Simulation summary

[DFT (LDA)] LuAuGe (P63mc): calculated band gap = 0.00 eV
[HSE06+D3] Br₂ICl (C2/m): lowest optical phonon at the zone centre (negative if imaginary) = -78.58 cm⁻¹
[DFT-PBEsol] InGa₅As₅Sb (P3m1): elastic constant C44 = 28.78 GPa, Poisson's ratio (Hill average) = 0.266, Vickers hardness (empirical estimate) = 5.192 GPa, longitudinal speed of sound in a polycrystal = 4.462 km/s, transverse speed of sound in a polycrystal = 2.521 km/s, elastic Debye temperature = 287.2 K
[DFT-r2SCAN] B5N3PAs (Imm2), +1.5% shear strain between [001] and [100] (remark: without LO-TO splitting): top optical phonon = 1040 cm⁻¹
[DFT-PBEsol] Au₂PdSn (R3m): density of states within about 0.2 eV of the Fermi level = 0.412 states/eV per atom, mean Fermi velocity = 8.154 10⁵ m/s, elastic constant C11 = 129.4 GPa, elastic constant C12 = 132.3 GPa, elastic constant C13 = 93.67 GPa, elastic constant C33 = 134.4 GPa
[DFT-PBEsol] MgZn₆O₇ (R3m): bulk modulus = 141 GPa
[PET-OMAD-S (machine-learned potential)] TaZrN2 (P-62m): bulk modulus = 273 GPa
[DFT-HSE06] CaMnRhP2 (I-4m2), +0.5% uniaxial strain along [100]: volume = 15.1 Å³ per atom
[DFT-PBEsol] Rb2TeO4 (I4/mmm): energy of formation = -1.45 eV per atom
[sX-LDA] Sc₃Te₂Se (P3̄m1), -3% uniaxial strain along [0001]: density of states within about 0.2 eV of the Fermi level = 0.553 states/eV per atom
[B1WC] Pb₃SnSe₃Te (R3m): calculated band gap = 0.76 eV
[r²SCAN+rVV10] ordered Mg₀.₅Zn₀.₅ZrRh (Imma): energy of formation = -0.53 eV per atom
[PBEsol+D3] BeZnSe₂ (Pmc2₁): volume = 19.0 Å³ per atom
[r²SCAN+D4] CsCuClBr (Cmcm): mean electron mass = 0.34 electron masses
[rVV10] NaAlP₂Se₆ (C2): shear modulus (Hill average) = 13.89 GPa, Young's modulus (Hill average) = 35.45 GPa, Poisson's ratio (Hill average) = 0.276
[DFT-PBEsol] barium metatantalate (C2/m): bulk modulus = 93 GPa